First-principles data

GGA-PBEsol predicts that RbCsGeBr2Cl2 (No. 107) (remark: doubtful: the cell and its end members may not have kept one structure) has a CsRbGeBr4–CsRbGeCl4 mixing energy (I4mm endmembers as reference) of 17.67 meV atom⁻¹.